First-principles data

Formula	System	Method	Result
isolated neutral S–Br atom pair	for the lowest-energy unrestricted determinant found	scalar-relativistic r2SCAN	expectation value of S² at a separation of 0.2 Å 3.76; expectation value of S² at a separation of 0.25 Å 3.75; expectation value of S² at a separation of 0.3 Å 3.75; expectation value of S² at a separation of 0.35 Å 3.76; expectation value of S² at a separation of 0.4 Å 3.76; expectation value of S² at a separation of 0.45 Å 3.76
an isolated pair of neutral Ta and Ir atoms	lowest electronic state found, spin-unrestricted	scalar-relativistic r2SCAN	expectation value of S² at a separation of 0.45 Å 2.01; expectation value of S² at a separation of 0.5 Å 0.00; expectation value of S² at a separation of 0.6 Å 2.07; expectation value of S² at a separation of 0.7 Å 6.00; expectation value of S² at a separation of 0.8 Å 2.59; expectation value of S² at a separation of 0.9 Å 2.26
an isolated pair of neutral Cl and Br atoms	lowest electronic state found, spin-unrestricted	scalar-relativistic r2SCAN	expectation value of S² at a separation of 1.1 Å 0.00; expectation value of S² at a separation of 1.2 Å 0.00; expectation value of S² at a separation of 1.3 Å 0.00; expectation value of S² at a separation of 1.4 Å 0.00; expectation value of S² at a separation of 1.5 Å 0.00; expectation value of S² at a separation of 1.6 Å 0.00
an isolated pair of neutral Li and Ru atoms	lowest electronic state found, spin-unrestricted	scalar-relativistic r2SCAN	expectation value of S² at a separation of 0.8 Å 0.75; expectation value of S² at a separation of 0.9 Å 0.76; expectation value of S² at a separation of 1 Å 0.76; expectation value of S² at a separation of 1.1 Å 0.77; expectation value of S² at a separation of 1.2 Å 0.79; expectation value of S² at a separation of 1.3 Å 0.92
an isolated pair of neutral Ne and Ti atoms	lowest electronic state found, spin-unrestricted	scalar-relativistic r2SCAN	expectation value of S² at a separation of 2.6 Å 6.00; expectation value of S² at a separation of 2.8 Å 6.00
isolated neutral Co–Ni atom pair	for the lowest-energy unrestricted determinant found	scalar-relativistic r2SCAN	expectation value of S² at a separation of 2 Å 3.84
an isolated pair of neutral Hf atoms	lowest electronic state found, spin-unrestricted	scalar-relativistic r2SCAN	expectation value of S² at a separation of 0.4 Å 0.04; expectation value of S² at a separation of 0.45 Å 1.02; expectation value of S² at a separation of 0.5 Å 0.00; expectation value of S² at a separation of 0.6 Å 0.95; expectation value of S² at a separation of 0.7 Å 0.00; expectation value of S² at a separation of 0.8 Å 2.01
isolated neutral S–La atom pair	for the lowest-energy unrestricted determinant found	scalar-relativistic r2SCAN	expectation value of S² at a separation of 2 Å 0.75; expectation value of S² at a separation of 2.2 Å 0.75
an isolated pair of neutral N and As atoms	lowest electronic state found, spin-unrestricted	scalar-relativistic r2SCAN	expectation value of S² at a separation of 0.4 Å 0.08; expectation value of S² at a separation of 0.45 Å 0.39; expectation value of S² at a separation of 0.5 Å 2.00; expectation value of S² at a separation of 0.6 Å 2.00; expectation value of S² at a separation of 0.7 Å 2.01; expectation value of S² at a separation of 0.8 Å 0.00
isolated neutral Kr–Rb atom pair	for the lowest-energy unrestricted determinant found	scalar-relativistic r2SCAN	expectation value of S² at a separation of 0.3 Å 0.76; expectation value of S² at a separation of 0.35 Å 0.78; expectation value of S² at a separation of 0.4 Å 0.75; expectation value of S² at a separation of 0.45 Å 0.75; expectation value of S² at a separation of 0.5 Å 0.75; expectation value of S² at a separation of 0.6 Å 0.75
an isolated pair of neutral In and Ba atoms	lowest electronic state found, spin-unrestricted	scalar-relativistic r2SCAN	expectation value of S² at a separation of 0.8 Å 3.76; expectation value of S² at a separation of 0.9 Å 1.76; expectation value of S² at a separation of 1 Å 0.76; expectation value of S² at a separation of 1.1 Å 0.76; expectation value of S² at a separation of 1.2 Å 0.76; expectation value of S² at a separation of 1.3 Å 0.76
isolated neutral Na–I atom pair	for the lowest-energy unrestricted determinant found	scalar-relativistic r2SCAN	expectation value of S² at a separation of 0.2 Å 0.00; expectation value of S² at a separation of 0.25 Å 2.00; expectation value of S² at a separation of 0.3 Å 2.01; expectation value of S² at a separation of 0.35 Å 2.00; expectation value of S² at a separation of 0.4 Å 2.00; expectation value of S² at a separation of 0.45 Å 2.01
an isolated pair of neutral Te and Ta atoms	lowest electronic state found, spin-unrestricted	scalar-relativistic r2SCAN	expectation value of S² at a separation of 1.5 Å 3.77; expectation value of S² at a separation of 1.6 Å 3.77; expectation value of S² at a separation of 1.8 Å 1.42; expectation value of S² at a separation of 2 Å 1.39; expectation value of S² at a separation of 2.2 Å 1.42
isolated neutral Ca–Hg atom pair	for the lowest-energy unrestricted determinant found	scalar-relativistic r2SCAN	expectation value of S² at a separation of 2.2 Å 2.01; expectation value of S² at a separation of 2.4 Å 2.01; expectation value of S² at a separation of 2.6 Å 0.00; expectation value of S² at a separation of 2.8 Å 0.00; expectation value of S² at a separation of 3 Å 0.00; expectation value of S² at a separation of 3.25 Å 0.00
isolated neutral Ar–In atom pair	for the lowest-energy unrestricted determinant found	scalar-relativistic r2SCAN	expectation value of S² at a separation of 1.2 Å 0.76; expectation value of S² at a separation of 1.3 Å 0.76; expectation value of S² at a separation of 1.4 Å 0.76; expectation value of S² at a separation of 1.5 Å 0.76; expectation value of S² at a separation of 1.6 Å 0.76; expectation value of S² at a separation of 1.8 Å 0.76
isolated neutral Zn–Mo atom pair	for the lowest-energy unrestricted determinant found	scalar-relativistic r2SCAN	expectation value of S² at a separation of 0.3 Å 2.01; expectation value of S² at a separation of 0.35 Å 0.00; expectation value of S² at a separation of 0.4 Å 0.00; expectation value of S² at a separation of 0.45 Å 0.00; expectation value of S² at a separation of 0.5 Å 0.00; expectation value of S² at a separation of 0.6 Å 2.02
isolated neutral H–P atom pair	for the lowest-energy unrestricted determinant found	scalar-relativistic r2SCAN	expectation value of S² at a separation of 0.25 Å 2.01; expectation value of S² at a separation of 0.3 Å 2.01; expectation value of S² at a separation of 0.35 Å 2.01; expectation value of S² at a separation of 0.4 Å 2.01; expectation value of S² at a separation of 0.45 Å 2.01; expectation value of S² at a separation of 0.5 Å 2.01
isolated neutral Tc–Pd atom pair	for the lowest-energy unrestricted determinant found	scalar-relativistic r2SCAN	expectation value of S² at a separation of 0.3 Å 0.75; expectation value of S² at a separation of 0.35 Å 3.76; expectation value of S² at a separation of 0.4 Å 0.79; expectation value of S² at a separation of 0.45 Å 3.90; expectation value of S² at a separation of 0.5 Å 8.80; expectation value of S² at a separation of 0.6 Å 4.17
isolated neutral Ru–Ag atom pair	for the lowest-energy unrestricted determinant found	scalar-relativistic r2SCAN	expectation value of S² at a separation of 1.4 Å 3.76; expectation value of S² at a separation of 1.5 Å 3.76; expectation value of S² at a separation of 1.6 Å 3.76; expectation value of S² at a separation of 1.8 Å 3.79; expectation value of S² at a separation of 2 Å 3.80; expectation value of S² at a separation of 2.2 Å 3.80
an isolated pair of neutral Ge and Y atoms	lowest electronic state found, spin-unrestricted	scalar-relativistic r2SCAN	expectation value of S² at a separation of 1.3 Å 0.75; expectation value of S² at a separation of 1.4 Å 0.75; expectation value of S² at a separation of 1.5 Å 0.75; expectation value of S² at a separation of 1.6 Å 0.75; expectation value of S² at a separation of 1.8 Å 0.76; expectation value of S² at a separation of 2 Å 0.77
isolated neutral Se–Lu atom pair	for the lowest-energy unrestricted determinant found	scalar-relativistic r2SCAN	expectation value of S² at a separation of 1.4 Å 0.75; expectation value of S² at a separation of 1.5 Å 0.76; expectation value of S² at a separation of 1.6 Å 0.76; expectation value of S² at a separation of 1.8 Å 0.75; expectation value of S² at a separation of 2 Å 0.75; expectation value of S² at a separation of 2.2 Å 0.75
isolated neutral Ne–Mg atom pair	for the lowest-energy unrestricted determinant found	scalar-relativistic r2SCAN	expectation value of S² at a separation of 1.4 Å 0.00; expectation value of S² at a separation of 1.5 Å 0.00; expectation value of S² at a separation of 1.6 Å 0.00; expectation value of S² at a separation of 1.8 Å 0.00; expectation value of S² at a separation of 2 Å 0.00; expectation value of S² at a separation of 2.2 Å 0.00
isolated neutral Rh–Bi atom pair	for the lowest-energy unrestricted determinant found	scalar-relativistic r2SCAN	expectation value of S² at a separation of 0.4 Å 0.00; expectation value of S² at a separation of 0.45 Å 0.00; expectation value of S² at a separation of 0.5 Å 2.01; expectation value of S² at a separation of 0.6 Å 1.00; expectation value of S² at a separation of 0.7 Å 2.01; expectation value of S² at a separation of 0.8 Å 2.01
isolated neutral Cl–Pd atom pair	for the lowest-energy unrestricted determinant found	scalar-relativistic r2SCAN	expectation value of S² at a separation of 0.6 Å 0.75; expectation value of S² at a separation of 0.7 Å 0.75; expectation value of S² at a separation of 0.8 Å 0.76; expectation value of S² at a separation of 0.9 Å 0.76; expectation value of S² at a separation of 1 Å 0.76; expectation value of S² at a separation of 1.1 Å 0.76
isolated neutral Br–Sr atom pair	for the lowest-energy unrestricted determinant found	scalar-relativistic r2SCAN	expectation value of S² at a separation of 0.3 Å 0.76; expectation value of S² at a separation of 0.35 Å 0.83; expectation value of S² at a separation of 0.4 Å 0.75; expectation value of S² at a separation of 0.45 Å 0.75; expectation value of S² at a separation of 0.5 Å 0.75; expectation value of S² at a separation of 0.6 Å 0.75
an isolated pair of neutral F and Rh atoms	lowest electronic state found, spin-unrestricted	scalar-relativistic r2SCAN	expectation value of S² at a separation of 0.2 Å 2.02; expectation value of S² at a separation of 0.25 Å 2.01; expectation value of S² at a separation of 0.3 Å 2.01; expectation value of S² at a separation of 0.35 Å 2.01; expectation value of S² at a separation of 0.4 Å 2.01; expectation value of S² at a separation of 0.45 Å 2.01
isolated neutral Br–Zr atom pair	for the lowest-energy unrestricted determinant found	scalar-relativistic r2SCAN	expectation value of S² at a separation of 0.7 Å 0.75; expectation value of S² at a separation of 0.8 Å 0.75; expectation value of S² at a separation of 0.9 Å 0.75; expectation value of S² at a separation of 1 Å 0.75; expectation value of S² at a separation of 1.1 Å 0.75; expectation value of S² at a separation of 1.2 Å 3.75
isolated neutral Cd–Bi atom pair	for the lowest-energy unrestricted determinant found	scalar-relativistic r2SCAN	expectation value of S² at a separation of 0.4 Å 0.85; expectation value of S² at a separation of 0.45 Å 0.75; expectation value of S² at a separation of 0.5 Å 0.75; expectation value of S² at a separation of 0.6 Å 1.77; expectation value of S² at a separation of 0.7 Å 0.76; expectation value of S² at a separation of 0.8 Å 0.75
isolated neutral Ba–Au atom pair	for the lowest-energy unrestricted determinant found	scalar-relativistic r2SCAN	expectation value of S² at a separation of 0.4 Å 3.76; expectation value of S² at a separation of 0.45 Å 3.76; expectation value of S² at a separation of 0.5 Å 0.76; expectation value of S² at a separation of 0.6 Å 3.76; expectation value of S² at a separation of 0.7 Å 3.76; expectation value of S² at a separation of 0.8 Å 8.76
an isolated pair of neutral Pd and Sn atoms	lowest electronic state found, spin-unrestricted	scalar-relativistic r2SCAN	expectation value of S² at a separation of 0.35 Å 6.03; expectation value of S² at a separation of 0.4 Å 6.02; expectation value of S² at a separation of 0.45 Å 2.01; expectation value of S² at a separation of 0.5 Å 12.01; expectation value of S² at a separation of 0.6 Å 1.02; expectation value of S² at a separation of 0.7 Å 2.01
isolated neutral He–Sc atom pair	for the lowest-energy unrestricted determinant found	scalar-relativistic r2SCAN	expectation value of S² at a separation of 0.05 Å 8.75; expectation value of S² at a separation of 0.07 Å 8.75; expectation value of S² at a separation of 0.1 Å 8.75; expectation value of S² at a separation of 0.125 Å 8.75; expectation value of S² at a separation of 0.15 Å 3.75; expectation value of S² at a separation of 0.2 Å 3.75
isolated neutral Ar–K atom pair	for the lowest-energy unrestricted determinant found	scalar-relativistic r2SCAN	expectation value of S² at a separation of 0.15 Å 1.37; expectation value of S² at a separation of 0.2 Å 8.75; expectation value of S² at a separation of 0.25 Å 0.78; expectation value of S² at a separation of 0.3 Å 3.75; expectation value of S² at a separation of 0.35 Å 3.75; expectation value of S² at a separation of 0.4 Å 0.76